DFT results

compound  space group  functional  cell parameter a [angstrom]  b-axis lattice constant [angstrom]  c [angstrom]
RuCuSn4  Fmmm  r2SCAN  9.351  9.353  11.06